DFT results

Sm4O4Se3 [Amm2]; DFT (r2SCAN); stiffness coefficient c44 50.1 GPa; stiffness coefficient c55 8.1 GPa; stiffness coefficient c66 55.6 GPa
SrNi3(CO3)4 [R32]; r2SCAN+U and HSE06; stiffness coefficient c11 231 GPa; stiffness coefficient c12 127 GPa; stiffness coefficient c13 80.9 GPa; stiffness coefficient c33 136 GPa; stiffness coefficient c44 39.1 GPa; stiffness coefficient c14 22.8 GPa
luzonite-type InGa3As4; r2SCAN+rVV10 and r2SCAN; stiffness coefficient c11 108 GPa; stiffness coefficient c12 51.7 GPa; stiffness coefficient c44 52.7 GPa
BaGa2As2O7 [R32]; DFT (r2SCAN); stiffness coefficient c11 124 GPa; stiffness coefficient c12 64.2 GPa; stiffness coefficient c13 39.2 GPa; stiffness coefficient c33 83.9 GPa; stiffness coefficient c44 11.6 GPa; stiffness coefficient c14 5.6 GPa
CrVAsO6 [P42nm]; r2SCAN+U and HSE06; stiffness coefficient c11 338 GPa; stiffness coefficient c12 207 GPa; stiffness coefficient c13 171 GPa; stiffness coefficient c33 489 GPa; stiffness coefficient c44 148 GPa; stiffness coefficient c66 249 GPa
Sr2InAlS5 [Cmc21]; DFT (r2SCAN); stiffness coefficient c44 25.2 GPa; stiffness coefficient c55 36.4 GPa; stiffness coefficient c66 32.5 GPa
ZnSnSbP [Cc]; r2SCAN+rVV10 and r2SCAN; stiffness coefficient c46 -0.6 GPa
Sr2MnHfS5 [Cmc21]; r2SCAN and PBEsol+U; stiffness coefficient c11 114 GPa; stiffness coefficient c12 26.6 GPa; stiffness coefficient c13 24.8 GPa; stiffness coefficient c22 79.0 GPa; stiffness coefficient c23 33.6 GPa; stiffness coefficient c33 48.7 GPa